Simulation summary

When BaPd4Ag8 (I4/mmm) is calculated with r2SCAN, the mean ε2 of the transitions between bands from 800 to 2500 nm is 34.3, the mean absorption of a small sphere in water from 700 to 1350 nm is 5.7 μm² per μm³ and the mean absorption of a small sphere in water from 400 to 700 nm is 26.1 μm² per μm³.

We ran r2SCAN on TmCo2Ga3 (Cmcm, no. 63) and found that its mean ε2 of the transitions between bands from 800 to 2500 nm is 38.9, its mean absorption of a small sphere in water from 700 to 1350 nm is 5.6 μm² per μm³ and its mean absorption of a small sphere in water from 400 to 700 nm is 15.3 μm² per μm³.